Relaxed structures from a DFT study of SiH3N(CH3)2 adsorbed on Si-terminated Mo3Si(110) precovered with 8.9 Si per nm²

They can include metastable forms and reference structures, such as a clean host or a free molecule. Learned potentials proposed many of the starting structures, and made any amorphous part.

A slab (C2H9Mo48NSi37), relaxed in rev-vdW-DF2 with the first 32 atoms held:
97
Lattice="11.9807 0 0 -3.9936 11.2955 0 0 0 25" pbc="T T F"
Si 5.99 0 6
Si 9.984 1.412 6
Si 1.997 2.824 6
Si 5.99 4.236 6
Si -1.997 5.648 6
Si 1.997 7.06 6
Si 5.99 8.472 6
Si -1.997 9.884 6
Mo 0.499 0.706 6.865
Mo 3.494 0.706 6.865
Mo -0.499 3.53 6.865
Mo 8.486 3.53 6.865
Mo 4.493 6.354 6.865
Mo 7.488 6.354 6.865
Mo 0.499 9.178 6.865
Mo 3.494 9.178 6.865
Mo 7.987 0.706 7.729
Mo 5.99 2.118 7.729
Mo 3.994 3.53 7.729
Mo 1.997 4.942 7.729
Mo 0 6.354 7.729
Mo -1.997 7.766 7.729
Mo 7.987 9.178 7.729
Mo 5.99 10.589 7.729
Mo 1.498 2.118 8.594
Mo 10.483 2.118 8.594
Mo 6.489 4.942 8.594
Mo 9.485 4.942 8.594
Mo 2.496 7.766 8.594
Mo 5.491 7.766 8.594
Mo -1.498 10.589 8.594
Mo 1.498 10.589 8.594
Si 0.005 0 9.448
Si 3.994 1.398 9.445
Si 7.999 2.821 9.447
Si -0.007 4.233 9.444
Si 3.99 5.651 9.434
Si 7.977 7.064 9.439
Si -0.003 8.484 9.429
Si 3.994 9.873 9.439
Mo 6.537 0.744 10.319
Mo 9.464 0.652 10.32
Mo 5.473 3.47 10.284
Mo 2.516 3.575 10.291
Mo 1.459 6.31 10.304
Mo -1.474 6.404 10.309
Mo -2.553 9.148 10.327
Mo 6.527 9.229 10.33
Mo 0.004 2.113 11.144
Mo 7.986 4.945 11.138
Mo 5.97 6.32 11.126
Mo 3.988 7.749 11.138
Mo 2.005 0.725 11.151
Mo 9.991 3.547 11.153
Mo 1.99 9.17 11.166
Mo -0.001 10.6 11.159
Mo 4.476 2.048 12.068
Mo 7.634 2.19 12.124
Mo 0.369 4.884 12.112
Mo 3.51 5.011 12.058
Mo 8.436 7.621 12.114
Mo -0.419 7.901 12.072
Mo 4.405 10.434 12.109
Mo 7.535 10.718 12.232
Si 2.09 2.962 12.745
Si 5.894 4.111 12.734
Si 6.075 8.503 12.736
Si 6.072 0.141 12.788
Si 9.981 1.432 12.753
Si -1.953 5.716 12.777
Si 1.917 6.913 12.767
Si -2.083 9.781 12.789
Si 7.122 6.084 13.625
Si 4.669 6.604 13.631
Si 3.193 8.8 13.627
Si 3.353 0.44 13.653
Si 0.922 0.969 13.663
Si -0.445 3.107 13.687
Si 8.508 3.993 13.669
Si 0.724 9.55 13.65
Si 5.927 10.689 14.131
Si 8.024 0.864 14.278
Si 0.002 6.37 14.297
Si -2.031 7.772 14.258
H 7.172 8.326 15.591
H 8.254 9.744 15.652
N 6.204 10.181 16.03
C 7.386 9.262 16.124
H 11.362 0.664 16.226
H 4.707 7.99 16.362
H 3.559 10.212 16.557
C 10.533 0.164 16.751
H 9.66 0.828 16.752
Si 4.757 9.388 16.85
H 7.611 9.053 17.182
H 6.845 11.221 17.78
H 5.119 9.448 18.297

A slab (C2H9Mo48NSi37), relaxed in rev-vdW-DF2 with the first 32 atoms held:
97
Lattice="11.9807 0 0 -3.9936 11.2955 0 0 0 25" pbc="T T F"
Si 5.99 0 6
Si 9.984 1.412 6
Si 1.997 2.824 6
Si 5.99 4.236 6
Si -1.997 5.648 6
Si 1.997 7.06 6
Si 5.99 8.472 6
Si -1.997 9.884 6
Mo 0.499 0.706 6.865
Mo 3.494 0.706 6.865
Mo -0.499 3.53 6.865
Mo 8.486 3.53 6.865
Mo 4.493 6.354 6.865
Mo 7.488 6.354 6.865
Mo 0.499 9.178 6.865
Mo 3.494 9.178 6.865
Mo 7.987 0.706 7.729
Mo 5.99 2.118 7.729
Mo 3.994 3.53 7.729
Mo 1.997 4.942 7.729
Mo 0 6.354 7.729
Mo -1.997 7.766 7.729
Mo 7.987 9.178 7.729
Mo 5.99 10.589 7.729
Mo 1.498 2.118 8.594
Mo 10.483 2.118 8.594
Mo 6.489 4.942 8.594
Mo 9.485 4.942 8.594
Mo 2.496 7.766 8.594
Mo 5.491 7.766 8.594
Mo -1.498 10.589 8.594
Mo 1.498 10.589 8.594
Si 0.005 0 9.448
Si 3.995 1.399 9.445
Si 7.999 2.821 9.449
Si -0.008 4.233 9.442
Si 3.991 5.651 9.434
Si 7.976 7.063 9.44
Si -0.004 8.484 9.429
Si 3.995 9.873 9.44
Mo 6.54 0.743 10.32
Mo 9.465 0.652 10.322
Mo 5.474 3.469 10.285
Mo 2.517 3.576 10.29
Mo 1.458 6.311 10.302
Mo -1.476 6.404 10.309
Mo -2.553 9.148 10.327
Mo 6.527 9.229 10.33
Mo 2.006 0.726 11.149
Mo 0.004 2.114 11.139
Mo 7.985 4.944 11.14
Mo 5.969 6.319 11.127
Mo 3.987 7.748 11.137
Mo 9.991 3.546 11.153
Mo 1.989 9.169 11.165
Mo -0.002 10.6 11.158
Mo 4.476 2.049 12.068
Mo 7.636 2.186 12.134
Mo 0.369 4.885 12.109
Mo 3.511 5.011 12.058
Mo 8.436 7.62 12.114
Mo -0.42 7.901 12.071
Mo 4.409 10.431 12.116
Mo 7.535 10.72 12.232
Si 2.089 2.963 12.743
Si 5.893 4.11 12.736
Si 6.074 8.501 12.735
Si 6.069 0.139 12.784
Si 9.983 1.434 12.756
Si -1.954 5.716 12.777
Si 1.916 6.91 12.766
Si -2.085 9.782 12.788
Si 7.123 6.082 13.624
Si 4.664 6.607 13.637
Si 3.174 8.809 13.621
Si 3.353 0.44 13.653
Si 0.924 0.969 13.658
Si -0.441 3.108 13.68
Si 8.511 3.993 13.672
Si 0.716 9.552 13.65
Si 5.937 10.688 14.139
Si 8.022 0.846 14.283
Si 0 6.369 14.296
Si -2.031 7.774 14.258
H 7.194 8.33 15.556
H 8.247 9.758 15.724
N 6.165 10.136 16.022
H 4.84 8.473 16.089
C 7.368 9.246 16.138
H 11.487 1.172 16.223
H 4.073 10.064 16.411
C 4.965 9.445 16.587
Si 10.474 0.392 16.976
H 9.185 1.089 17.188
H 7.54 8.99 17.194
H 5.105 9.287 17.669
H 7.025 11.165 18.264

A slab (C2H9Mo48NSi37), relaxed in rev-vdW-DF2 with the first 32 atoms held:
97
Lattice="11.9807 0 0 -3.9936 11.2955 0 0 0 25" pbc="T T F"
Si 5.99 0 6
Si 9.984 1.412 6
Si 1.997 2.824 6
Si 5.99 4.236 6
Si -1.997 5.648 6
Si 1.997 7.06 6
Si 5.99 8.472 6
Si -1.997 9.884 6
Mo 0.499 0.706 6.865
Mo 3.494 0.706 6.865
Mo -0.499 3.53 6.865
Mo 8.486 3.53 6.865
Mo 4.493 6.354 6.865
Mo 7.488 6.354 6.865
Mo 0.499 9.178 6.865
Mo 3.494 9.178 6.865
Mo 7.987 0.706 7.729
Mo 5.99 2.118 7.729
Mo 3.994 3.53 7.729
Mo 1.997 4.942 7.729
Mo 0 6.354 7.729
Mo -1.997 7.766 7.729
Mo 7.987 9.178 7.729
Mo 5.99 10.589 7.729
Mo 1.498 2.118 8.594
Mo 10.483 2.118 8.594
Mo 6.489 4.942 8.594
Mo 9.485 4.942 8.594
Mo 2.496 7.766 8.594
Mo 5.491 7.766 8.594
Mo -1.498 10.589 8.594
Mo 1.498 10.589 8.594
Si 0.004 0 9.448
Si 3.995 1.4 9.445
Si 7.999 2.821 9.446
Si -0.006 4.233 9.443
Si 3.989 5.652 9.434
Si 7.977 7.063 9.437
Si -0.003 8.484 9.431
Si 3.995 9.873 9.441
Mo 6.538 0.742 10.317
Mo 9.465 0.65 10.323
Mo 5.472 3.47 10.284
Mo 2.515 3.577 10.291
Mo 1.458 6.312 10.306
Mo -1.474 6.404 10.31
Mo -2.553 9.149 10.324
Mo 6.528 9.228 10.331
Mo 2.006 0.726 11.147
Mo 0.002 2.111 11.147
Mo 9.99 3.548 11.149
Mo 7.985 4.947 11.137
Mo 5.969 6.321 11.124
Mo 3.988 7.75 11.141
Mo 1.991 9.171 11.169
Mo -0.001 10.601 11.156
Mo 4.473 2.049 12.068
Mo 7.629 2.193 12.119
Mo 0.367 4.882 12.112
Mo 3.513 5.014 12.059
Mo 8.436 7.618 12.108
Mo -0.418 7.9 12.076
Mo 4.409 10.432 12.12
Mo 7.535 10.72 12.234
Si 2.091 2.964 12.744
Si 5.893 4.113 12.733
Si 6.077 8.507 12.741
Si 6.068 0.141 12.784
Si 9.972 1.443 12.757
Si -1.957 5.708 12.777
Si 1.918 6.912 12.769
Si -2.081 9.782 12.777
Si 7.119 6.091 13.62
Si 4.66 6.613 13.642
Si 3.188 8.804 13.634
Si 3.353 0.435 13.653
Si 0.924 0.968 13.662
Si -0.435 3.102 13.69
Si 8.495 3.993 13.671
Si 0.719 9.55 13.652
Si 5.939 10.735 14.145
Si 7.99 0.865 14.277
Si 0 6.351 14.295
Si -2.03 7.754 14.252
H 7.33 8.043 15.453
H -3.174 10.165 15.702
N 6.208 10.325 16.05
H 4.901 8.646 16.173
Si 7.736 9.265 16.183
H 11.265 0.868 16.281
H 4.128 10.235 16.483
H 9.538 0.933 16.743
C 5.032 9.627 16.65
C 10.449 0.319 16.774
H 7.854 9.017 17.651
H 5.195 9.499 17.731
H 10.723 0.099 17.817

A slab (C2H9Mo48NSi37), relaxed in rev-vdW-DF2 with the first 32 atoms held:
97
Lattice="11.9807 0 0 -3.9936 11.2955 0 0 0 25" pbc="T T F"
Si 5.99 0 6
Si 9.984 1.412 6
Si 1.997 2.824 6
Si 5.99 4.236 6
Si -1.997 5.648 6
Si 1.997 7.06 6
Si 5.99 8.472 6
Si -1.997 9.884 6
Mo 0.499 0.706 6.865
Mo 3.494 0.706 6.865
Mo -0.499 3.53 6.865
Mo 8.486 3.53 6.865
Mo 4.493 6.354 6.865
Mo 7.488 6.354 6.865
Mo 0.499 9.178 6.865
Mo 3.494 9.178 6.865
Mo 7.987 0.706 7.729
Mo 5.99 2.118 7.729
Mo 3.994 3.53 7.729
Mo 1.997 4.942 7.729
Mo 0 6.354 7.729
Mo -1.997 7.766 7.729
Mo 7.987 9.178 7.729
Mo 5.99 10.589 7.729
Mo 1.498 2.118 8.594
Mo 10.483 2.118 8.594
Mo 6.489 4.942 8.594
Mo 9.485 4.942 8.594
Mo 2.496 7.766 8.594
Mo 5.491 7.766 8.594
Mo -1.498 10.589 8.594
Mo 1.498 10.589 8.594
Si 0.009 0.003 9.444
Si 3.994 1.407 9.437
Si 7.998 2.822 9.445
Si 3.985 5.658 9.438
Si 7.986 7.061 9.438
Si 0.006 8.479 9.438
Si 3.996 9.877 9.43
Si -0.011 4.235 9.455
Mo 6.532 0.748 10.311
Mo 9.466 0.664 10.316
Mo 5.467 3.475 10.285
Mo 2.505 3.592 10.296
Mo 1.448 6.308 10.325
Mo -1.466 6.396 10.317
Mo -2.526 9.134 10.322
Mo 6.536 9.215 10.314
Mo 2.018 0.738 11.135
Mo 7.974 4.934 11.133
Mo 5.971 6.325 11.126
Mo 3.998 7.756 11.146
Mo 0.005 2.124 11.159
Mo 9.98 3.524 11.166
Mo 2.002 9.188 11.16
Mo 0.003 10.611 11.15
Mo 4.48 2.048 12.064
Mo 7.629 2.17 12.12
Mo 3.526 5.005 12.066
Mo 8.413 7.626 12.115
Mo -0.428 7.929 12.097
Mo 4.426 10.452 12.073
Mo 7.558 10.713 12.108
Mo 0.329 4.899 12.217
Si 2.101 2.952 12.746
Si 5.908 4.098 12.731
Si 1.945 6.943 12.74
Si 6.085 0.143 12.775
Si 9.96 1.328 12.795
Si 9.916 5.674 12.758
Si 6.085 8.565 12.771
Si -2.097 9.793 12.791
Si 3.314 0.463 13.647
Si 0.882 0.932 13.633
Si 7.083 6.116 13.632
Si 4.661 6.629 13.635
Si 3.257 8.811 13.631
Si 0.756 9.585 13.625
Si -0.461 3.024 13.694
Si 8.397 3.97 13.696
Si -0.178 6.426 14.129
Si 8.032 0.663 14.299
Si -2.193 7.742 14.281
Si 6.087 10.548 14.288
H 1.551 4.489 15.552
H 2.516 5.989 15.552
N 0.443 6.25 16.014
C 1.711 5.448 16.066
H -0.834 4.547 16.175
H 2.005 8.389 16.391
H -0.471 8.712 16.609
C -0.641 5.483 16.722
H -1.562 6.08 16.742
Si 0.71 7.857 16.875
H 1.985 5.267 17.117
H -0.31 5.252 17.745
H 0.786 7.461 18.313

A slab (Mo48Si36), relaxed in rev-vdW-DF2 with the first 32 atoms held:
84
Lattice="11.9807 0 0 -3.9936 11.2955 0 0 0 25" pbc="T T F"
Si 5.99 0 6
Si 9.984 1.412 6
Si 1.997 2.824 6
Si 5.99 4.236 6
Si -1.997 5.648 6
Si 1.997 7.06 6
Si 5.99 8.472 6
Si -1.997 9.884 6
Mo 0.499 0.706 6.865
Mo 3.494 0.706 6.865
Mo -0.499 3.53 6.865
Mo 8.486 3.53 6.865
Mo 4.493 6.354 6.865
Mo 7.488 6.354 6.865
Mo 0.499 9.178 6.865
Mo 3.494 9.178 6.865
Mo 7.987 0.706 7.729
Mo 5.99 2.118 7.729
Mo 3.994 3.53 7.729
Mo 1.997 4.942 7.729
Mo 0 6.354 7.729
Mo -1.997 7.766 7.729
Mo 7.987 9.178 7.729
Mo 5.99 10.589 7.729
Mo 1.498 2.118 8.594
Mo 10.483 2.118 8.594
Mo 6.489 4.942 8.594
Mo 9.485 4.942 8.594
Mo 2.496 7.766 8.594
Mo 5.491 7.766 8.594
Mo -1.498 10.589 8.594
Mo 1.498 10.589 8.594
Si 0.006 -0.001 9.44
Si 3.999 1.404 9.44
Si 3.989 5.656 9.439
Si 7.982 7.06 9.44
Si 0.002 8.48 9.43
Si 3.992 9.876 9.43
Si 7.998 2.826 9.457
Si -0.01 4.234 9.457
Mo 9.459 0.661 10.316
Mo 6.532 0.751 10.315
Mo 5.468 3.476 10.291
Mo 2.519 3.584 10.291
Mo 1.455 6.309 10.315
Mo -1.471 6.399 10.315
Mo -2.535 9.136 10.315
Mo 6.528 9.218 10.316
Mo 2.017 0.736 11.129
Mo 0.001 2.112 11.143
Mo 7.986 4.948 11.142
Mo 5.97 6.324 11.128
Mo 3.994 7.753 11.144
Mo 0 10.602 11.145
Mo 9.984 3.53 11.177
Mo 1.997 9.177 11.163
Mo 4.478 2.048 12.072
Mo 7.622 2.175 12.136
Mo 0.365 4.884 12.137
Mo 3.509 5.013 12.072
Mo 8.421 7.643 12.109
Mo -0.429 7.91 12.074
Mo 4.424 10.444 12.074
Mo 7.553 10.712 12.11
Si 2.084 2.95 12.741
Si 5.903 4.11 12.741
Si 6.073 0.124 12.771
Si 9.963 1.329 12.787
Si -1.976 5.731 12.786
Si 1.915 6.936 12.772
Si 6.08 8.553 12.775
Si -2.088 9.8 12.772
Si 3.323 0.44 13.644
Si 0.872 0.95 13.633
Si 7.116 6.108 13.631
Si 4.663 6.622 13.643
Si 3.24 8.818 13.648
Si 0.745 9.542 13.649
Si -0.489 3.071 13.678
Si 8.477 3.988 13.678
Si 8.048 0.677 14.294
Si -0.062 6.379 14.293
Si -2.084 7.801 14.289
Si 6.079 10.553 14.289
